Simulation summary

Compound; Symmetry; Method; Remark; Formation energy from the elements [eV/atom]
Nb1 W3; Ama2, no. 40; TPSS; doubtful: it includes the strain energy of another functional's geometry; 0.1